{"formula": "IrSi", "sg": "Pnma", "case": "(010) surface, MnP-type structure, axes b < a < c, 16.3 Å slab, relaxed in the 1×1 cell, cut between atomic planes 1.63 Å apart, with Ir and Si outermost on both sides, for the outermost Si atom", "xc": "r2SCAN meta-GGA", "remark": "r2SCAN probably overstates the clean faces' magnetism", "out-of-plane displacement Δz from the bulk site (positive outward) [Å]": -0.10, "displacement parallel to the surface from the ideal bulk site [Å]": 0.14, "Bader charge [e]": 1.18, "closest Si-Ir contact [Å]": 2.31}